First-principles data

r²SCAN+rVV10 gives the reaction Ti-O + HCl → Ti-Cl + H-O of one molecule with one Ti-O bond in amorphous SrTiO3 (at one 1.78 Å bond picked for a low product, with the attacked Ti bonded to 4 O, and the leaving O to 1 Ti and 3 Sr at angles of 91°, 107° and 148° to the bond, before the molecule comes) (remark: a learned potential made the glass) a Bader effective charge of the Ti being attacked of 2.14 e and a QTAIM charge of the leaving O atom of -1.29 e.
r²SCAN+rVV10 gives the reaction Ti-O + H2S → Ti-SH + H-O of one molecule with one Ti-O bond in amorphous TiO2 (at one 2.08 Å bond picked for a low transition state and for a low product, with the attacked Ti bonded to 5 O, and the leaving O to 2 Ti at an angle of 143° to the bond, before the molecule comes) (remark: a learned potential made the glass) a Bader effective charge of the Ti being attacked of 2.32 e and a QTAIM charge of the leaving O atom of -1.04 e.